NaLi$_5$Sb$_2$ (P3m1) was studied in B3LYP, where its computed energy gap equals 1.86 eV.